[DFT-r2SCAN] Mg diffusion along the coincidence interface of Rh(111) with O-terminated α-quartz SiO2(0001), matched at 13:4 surface cells, rotated by 13.9°, SiO2 strained by -1.5% and -1.5% (remark: this method missed its lab check; an idealized interface; a lower state lies just beyond the searched zone): energy of the substitutional Mg above the most stable state of Mg there = 0.00 eV